Calculated properties

Formula & Space group & System & Functional & Largest spin moment on one atom [μB] \\
\hline
FeVP$_2$S$_6$ & C2, no. 5 & at 4 GPa & GGA-PBEsol & 2.854 \\